Computed values

Formula  Symmetry  Case  Method  Remark  Result
Mg6SeTe5  R3  -  r2SCAN+D3(BJ)  -  harmonic mean of the directional hole effective masses 0.541 m0
Sr₃Zn₃Bi₂AsH₃  No. 146  -  r2SCAN+SOC  -  harmonic mean of the directional hole effective masses 0.101 m0; alloy formation enthalpy from the P3m1 parent compounds SrZnBiH and SrZnAsH 6.905 meV per atom
RbIrS2  R-3m  -  DFT-r2SCAN  -  harmonic mean of the directional hole effective masses 0.860 m0
K2OsO2Br2Cl2  Fmmm  -  DFT-PBEsol  doubtful  harmonic mean of the directional hole effective masses 1.863 m0
Sr2PtO4  Cmmm  -  DFT-r2SCAN  -  harmonic mean of the directional hole effective masses 1.476 m0
In₂Al₂SbAs₃  No. 8  -  DFT-PBEsol  doubtful: the gap is so narrow that the bands may be inverted  harmonic mean of the directional hole effective masses 0.086 m0
InAl₄As₃P₂  No. 44  -  DFT-PBEsol  -  harmonic mean of the directional hole effective masses 0.269 m0; Voigt–Reuss–Hill shear modulus 38.27 GPa; Hill-averaged Young's modulus 97.98 GPa; ν_VRH 0.280; empirically estimated Vickers hardness 5.779 GPa
Sr₃As₂P  No. 189  -  TM  doubtful: the gap is so narrow that the bands may be inverted  harmonic mean of the directional hole effective masses 0.569 m0
In₂GaAl₂Sb₅  No. 44  -  DFT (LDA)  -  harmonic mean of the directional hole effective masses 0.071 m0; Voigt–Reuss–Hill shear modulus 28.39 GPa; Hill-averaged Young's modulus 72.07 GPa; ν_VRH 0.269; empirically estimated Vickers hardness 4.287 GPa
RbTaSCl₄  No. 5  -  r2SCAN+D3(BJ)+SOC  doubtful  harmonic mean of the directional hole effective masses 2.890 m0
HgCd₃S₂Se₂  No. 25  -  HLE17  -  harmonic mean of the directional hole effective masses 0.365 m0
Al₄PAs₃  No. 160  -  DFT-r2SCAN  -  harmonic mean of the directional hole effective masses 0.304 m0
CaSn₂Se₃  No. 164  -  MS0  -  harmonic mean of the directional hole effective masses 0.167 m0
MgLu₂SiO₆  No. 148  -  r2SCAN+D3(BJ)  doubtful  harmonic mean of the directional hole effective masses 2.282 m0
Cs₂K₂OIBr  No. 107  -  r2SCAN+D3(BJ)-ATM  doubtful  harmonic mean of the directional hole effective masses 2.219 m0
Zn6HgS6Se  R3m  -  r2SCAN+rVV10  -  harmonic mean of the directional hole effective masses 0.539 m0
Cs₂CaMgAs₂  No. 115  -  r2SCAN+rVV10  doubtful  harmonic mean of the directional hole effective masses 1.853 m0
K₂HfWO₆  No. 225  -  DFT-HSE06  doubtful  harmonic mean of the directional hole effective masses 1.472 m0
NaAlP₂S₆  No. 5  -  r2SCAN+D3(BJ)-ATM  -  harmonic mean of the directional hole effective masses 1.365 m0
LiBeP  No. 129  +1.5% [001] uniaxial strain  mBJ  -  harmonic mean of the directional hole effective masses 0.409 m0
Na2LaYSe4  P2/m  -  DFT-PBEsol  -  harmonic mean of the directional hole effective masses 0.512 m0; Voigt–Reuss–Hill shear modulus 23.50 GPa; Hill-averaged Young's modulus 58.58 GPa; ν_VRH 0.246; polycrystalline longitudinal elastic wave velocity v_l 3.875 km/s
Hg₂Mg₂STe₂Se  No. 38  -  DFT-r2SCAN  -  harmonic mean of the directional hole effective masses 0.238 m0
CsRbAg₂S₂  No. 99  -  DFT-PBEsol  -  harmonic mean of the directional hole effective masses 0.794 m0; Voigt–Reuss–Hill shear modulus 12.97 GPa; Hill-averaged Young's modulus 33.18 GPa; C11 54.05 GPa; C12 11.59 GPa
CaMgAsN₃  No. 4  -  rMGGAC  doubtful  harmonic mean of the directional hole effective masses 2.094 m0